{"compound": "tetragonal Pb2ScKO6", "space_group": "#123", "system": "P = 6 GPa", "method": "DFT-PBEsol", "DOS near E_F (about ±0.2 eV) [states/eV per atom]": 0.114}
{"compound": "trigonal Cd3Pb3SSe5", "space_group": "#156", "method": "DFT-r2SCAN", "V/N [A^3/atom]": 26}
{"compound": "orthorhombic AgH2OCl", "space_group": "#51", "system": "(001) plane strained biaxially by -1%", "method": "DFT-r2SCAN", "computed bandgap [eV]": 2.0}
{"compound": "K2NiF4-type dicalcium silicate", "space_group": "#139", "system": "P = 16 GPa", "measured": "Ca2SiO4 (K2NiF4 type, I4/mmm): a = 3.564, c = 11.66 Å (synthesized at 22-26 GPa, powder X-ray diffraction); Ca2SiO4 (phase not stated) at ambient pressure: density 3.28 g/cm³ (293 K)", "method": "DFT-HSE06", "a [Å]": 3.471, "c-axis length [Å]": 11.39, "crystal density [g/cm³]": 4.169, "average nearest-neighbor distance [Å]": 1.892, "shortest Si–X distance (X in the first shell) [Å]": 1.736, "longest center-to-vertex distance in the Si coordination polyhedron [Å]": 1.790}
{"compound": "triclinic Al8Ni2Co", "space_group": "#2", "system": "at the lattice parameters of CoNi2Sn8", "method": "DFT-HSE06", "DOS near E_F (about ±0.4 eV) [states/eV per atom]": 0.380}
{"compound": "chalcopyrite silver gallium selenide", "system": "+2.25% [110]/[001] shear strain", "method": "DFT-PBEsol", "remark": "doubtful: the gap is so narrow that the bands may be inverted", "hole conductivity effective mass (directional harmonic mean) [m_e]": 0.085}
{"compound": "1T-titanium disulfide", "space_group": "#164", "measured": "formation enthalpy -97.3 kcal/mol (α, 298 K)", "method": "rev-vdW-DF2", "formation enthalpy [eV atom⁻¹]": -1.5}
{"compound": "tetragonal Al4Co3", "space_group": "#139", "method": "AM05", "remark": "doubtful: it includes the strain energy of another functional's geometry", "formation enthalpy [eV atom⁻¹]": -0.3}